DFT results

CsLaIr$_{4}$Ge$_{2}$Si$_{2}$ (space group P4mm) | DFT (r2SCAN) | shear modulus: 28 GPa | Young's modulus: 74 GPa
MoO$_{3}$ (space group I23), ion: O, by: vacancy, directions: 3 | a search for hops corrected in HSE06 (with a learned potential, which alone relaxed some or all structures) | migration barrier for O by vacancies in all three directions, by HSE06: 0.23 eV